formula  symmetry  case  theory  result
Cs3SnPTe2  P21/c  -  DFT-HSE06  calculated bandgap energy 2.23 eV
GaGe$_{6}$Sb  I-42m  -  DFT-r2SCAN  V/N 24.4 Å³/atom
La$_{2}$BiV$_{3}$O$_{12}$  C2/c  -  DFT-r2SCAN  net magnetic moment μ 0.00 Bohr magnetons per atom
LiAlTiO$_{4}$  P2$_{1}$2$_{1}$2$_{1}$  -  r²SCANh  E$_{form}$ -3.13 eV per atom
YZr$_{4}$N$_{6}$  Cmcm  -  DFT-r2SCAN  E$_{form}$ -1.92 eV per atom
Nb$_{2}$BS  P6$_{3}$/mmc  spin-orbit: if heavy  phonons alone in r²SCAN, at 300 K  phonon-limited electrical resistivity at 300 K (r2SCAN, including any spin-orbit correction) 19.12 uOhm cm; r2SCAN electron mean free path at 300 K, including any spin-orbit correction 7.3 nm
Rb$_{5}$AlO$_{4}$  P2$_{1}$/c  -  DFT-r2SCAN  V/N 21.8 Å³/atom
Sr4TaO6  I4/mcm  -  DFT-r2SCAN  reflectance contrast between polarisations at 633 nm 2 points; ⟨ε$_{2}$^inter⟩ (λ = 800–2500 nm) 4.2; mean absorption cross section per unit volume of a small sphere in water at wavelengths from 700 to 1350 nm 28.8 μm² per μm³; mean absorption cross section per unit volume of a small sphere in water at wavelengths from 400 to 700 nm 2.0 μm² per μm³